Simulation summary

Formula	Case	Theory	Remark	Adsorption energy (negative if bound) [eV]
iPrOH adsorbed on a free monolayer of h-BN	molecular adsorption, coverage 0.74 nm⁻²	r²SCAN+rVV10	not checked against measurements	-0.31